InGa$_2$Al$_2$N$_5$ in Cm, +1.6% uniaxial strain along [001] | PBEsol (remark: doubtful) | orientationally averaged effective hole mass (harmonic average) 0.927 m_0
Cd$_5$S$_4$Se in R3m, at 6 GPa | vdW-DF-C09 | orientationally averaged effective hole mass (harmonic average) 0.342 m_0
GeSiO$_4$ in P6$_3$, at 12 GPa | PBE | orientationally averaged effective hole mass (harmonic average) 1.925 m_0
wurtzite MgTe in P6$_3$mc, +0.75% biaxial strain in the (0001) plane | rSCAN | orientationally averaged effective hole mass (harmonic average) 0.505 m_0
Ga$_3$P$_2$As in P3m1, +4.5% shear strain between [11-20] and [0001] | PBEsol | orientationally averaged effective hole mass (harmonic average) 0.169 m_0 | strain energy 5.817 meV per atom | τ$_{shear}$ 1.980 GPa
Mg3PAs in Pmm2 | r²SCAN (remark: doubtful) | orientationally averaged effective hole mass (harmonic average) 0.415 m_0
GeSc$_2$Se$_2$Te$_2$ in I$\bar{4}$m2, +2% biaxial strain in the (001) plane | r²SCAN | orientationally averaged effective hole mass (harmonic average) 0.268 m_0 | strain energy 8.608 meV per atom | direction-averaged in-plane stress σ$_{ip}$ (positive for tension) 2.560 GPa
LiGaBr4 in Cmmm | PBE+D3(BJ) | orientationally averaged effective hole mass (harmonic average) 1.087 m_0
Hf$_2$ZrSiO$_8$ in I$\bar{4}$m2, -0.75% biaxial strain in the (001) plane | PBEsol | orientationally averaged effective hole mass (harmonic average) 2.689 m_0 | strain energy 1.671 meV per atom | direction-averaged in-plane stress σ$_{ip}$ (positive for tension) -2.789 GPa
MgCdTe$_2$ in P3m1, +1.5% biaxial strain in the (0001) plane, other dimensions held | PBEsol | orientationally averaged effective hole mass (harmonic average) 0.406 m_0 | strain energy 3.796 meV per atom | direction-averaged in-plane stress σ$_{ip}$ (positive for tension) 1.256 GPa
CaTiMoO$_6$ in P312 | r²SCAN (remark: doubtful) | orientationally averaged effective hole mass (harmonic average) 2.011 m_0
ZrPCl in P$\bar{4}$m2, at 2 GPa | TPSS (remark: doubtful) | orientationally averaged effective hole mass (harmonic average) 0.760 m_0
Y$_2$O$_3$ in P2$_1$/m, +0.75% biaxial strain in the (010) plane | r²SCAN | orientationally averaged effective hole mass (harmonic average) 1.260 m_0 | strain energy 1.465 meV per atom | direction-averaged in-plane stress σ$_{ip}$ (positive for tension) 2.550 GPa
In$_5$AlN$_6$ in R3 | rSCAN | orientationally averaged effective hole mass (harmonic average) 0.267 m_0
HgBiO2 in C2/m | PBE+D3(BJ) (remark: doubtful) | orientationally averaged effective hole mass (harmonic average) 2.345 m_0
MgS in P6$_3$mc | PBEsol | orientationally averaged effective hole mass (harmonic average) 0.746 m_0
CaCd$_2$P$_2$ in P$\bar{3}$m1, at 3 GPa | PBE | orientationally averaged effective hole mass (harmonic average) 0.187 m_0
α-BeCl2 in Ibam, +3.6% biaxial strain in the (001) plane | PBEsol+D3 | orientationally averaged effective hole mass (harmonic average) 3.472 m_0
LiPb$_2$O$_6$I in Fm$\bar{3}$m, +3% biaxial strain in the (111) plane | TPSS (remark: doubtful) | orientationally averaged effective hole mass (harmonic average) 1.737 m_0
Ba3W2O9 in R-3c, +2.25% shear strain between [1-100] and [0001] | LDA | orientationally averaged effective hole mass (harmonic average) 3.362 m_0 | strain energy 0.470 meV per atom | τ$_{shear}$ 0.482 GPa
MgCdZnO$_3$ in Cm | LDA | orientationally averaged effective hole mass (harmonic average) 0.452 m_0
delafossite CuInO$_2$ | r²SCAN (remark: doubtful) | orientationally averaged effective hole mass (harmonic average) 3.205 m_0
TaNb2VO10 in P-4, -1.2% biaxial strain in the (001) plane | PBE | orientationally averaged effective hole mass (harmonic average) 1.821 m_0
Ag2LiScCl6 in Fm-3m, at 6 GPa | PBE | orientationally averaged effective hole mass (harmonic average) 1.212 m_0
Zn2InAl3O8 in R-3m, at 12 GPa | r2SCAN+D3(BJ) | orientationally averaged effective hole mass (harmonic average) 1.744 m_0
Li$_5$HfP$_3$ in C2/c | PBEsol (remark: doubtful) | orientationally averaged effective hole mass (harmonic average) 0.838 m_0
SnHf$_2$SiO$_8$ in Cmm2 | r2SCAN+rVV10 | orientationally averaged effective hole mass (harmonic average) 2.027 m_0
Ga5P2As3 in I-4m2 | LDA | orientationally averaged effective hole mass (harmonic average) 0.135 m_0
antifluorite K$_2$Se | PBE (remark: doubtful) | orientationally averaged effective hole mass (harmonic average) 3.074 m_0
BiSb$_5$Se$_2$Te$_7$, two-dimensional (2D) nanosheet | PBEsol | orientationally averaged effective hole mass (harmonic average) 0.334 m_0
LaHfNO$_2$ in Pmma, on the lattice of LaTiNO2 | PBEsol | orientationally averaged effective hole mass (harmonic average) 0.479 m_0
Al$_2$TaVO$_8$ in P2 | r²SCAN (remark: doubtful) | orientationally averaged effective hole mass (harmonic average) 1.273 m_0